First-principles data

When ordered W0.5Mo0.5O3 [P4/nmm, #129] (biaxially strained by -1% in the (001) plane) is calculated with DFT-r2SCAN, the strain normal to the (001) plane is 1.202 %.

When Cu2SeP [R-3m] is calculated with DFT-PBEsol, the theoretical band gap is 0.00 eV.

We ran PET-OMat-S (machine-learned potential) on BaCa7Zn4S12 [Pm] and found that its volume is 22.3 Å³ per atom.

We ran TPSS on trichromium silicide [Pm-3n, #223] (remark: doubtful: it includes the strain energy of another functional's geometry) and found that its formation energy is -0.36 eV per atom. When it is measured, the formation enthalpy is -138 kJ/mol (298 K).

When ordered Hf0.75Zr0.25N [Cmmm, #65] (under 6 GPa) is calculated with PET-MAD-S 1.6 (machine-learned potential), the volume is 11.5 Å³ per atom.

When ordered Ge2.5Si0.5N4 [I-4, #82] is calculated with PET-MAD-S 1.6 (machine-learned potential), the shear modulus (Hill average) is 117.5 GPa, the Young's modulus (Hill average) is 299.1 GPa, the elastic constant C11 is 307.1 GPa, the elastic constant C12 is 175.2 GPa, the elastic constant C13 is 174.7 GPa and the elastic constant C33 is 313.2 GPa.

We ran DFT-PBE on KYS2 [R-3m] and found that its mean electron effective mass is 0.59 electron masses.

When HfNb4C2N3 [R-3m] is calculated with PET-MAD-S 1.6 (machine-learned potential), the elastic constant C44 is 161.4 GPa.

We ran PBE+D3(BJ) on CdMgPI [P3m1, #156] ((0001)-plane biaxial strain: +1%, cell clamped out of plane) and found that its lowest optical phonon at the zone centre (negative if imaginary) is 33.87 cm⁻¹.

We ran DFT-PBEsol on C15 Zn2Zr [Fd-3m, #227] (under 5 GPa) and found that its lattice constant a is 7.192 Å, its density is 7.928 g/cm³, its mean distance to the nearest neighbour is 2.689 Å, its shortest distance from Zr to its first shell of neighbours is 2.982 Å, its longest distance from Zr to its first shell of neighbours is 3.114 Å and its change in volume is -3.838 %. As measured, Zn2Zr (C15 Cu2Mg type, Fd-3m) at ambient pressure has a = 7.396 Å. As measured, Zn2Zr (cubic, Fd-3m) at ambient pressure has a density of 7.16 g/cm³.

When ordered GaSe0.5S0.5 [P3m1, #156] ((0001)-plane biaxial strain: -4.5%, cell clamped out of plane) is calculated with PBE+D3(BJ), the mean electron effective mass is 0.45 electron masses.

We ran DFT-HSE06 on BaPbPI [Pmm2] and found that its theoretical band gap is 0.47 eV.

We ran DFT-PBE on ordered Ga0.5Al1.5O3 [R3, #146] (biaxially strained by +2.4% in the (0001) plane) (remark: doubtful) and found that its hole mass (harmonic mean over directions) is 0.956 m_e.

We ran DFT-PBE on ordered Sn0.125Si0.875 [Pm, #6] and found that its density is 2.964 g/cm³, its mean distance to the nearest neighbour is 2.391 Å, its lattice constant a is 6.532 Å, its lattice constant b is 3.944 Å, its lattice constant c is 6.857 Å and its β of the conventional cell is 90.01 °.

We ran vdW-DF-cx on YGe2GaSe5 [P3m1] (remark: doubtful: the gap is so narrow that the bands may be crossed or inverted) and found that its theoretical band gap is 0.12 eV.

We ran SevenNet-l3i5 (machine-learned potential) on Al2NiRu [P21, #4] (remark: without LO-TO splitting) and found that its highest zone-center phonon frequency is 357 cm⁻¹.